With PBE+D3(BJ), we obtain for a rutile-type SiO$_{2}$(1 1 0) slab (8.9 Å film) an E$_{vac}$ − E$_{CBM}$ of 4.07 eV. In the lab, SiO2 (amorphous) shows an electron affinity of 0.9 eV (300 K, approximate).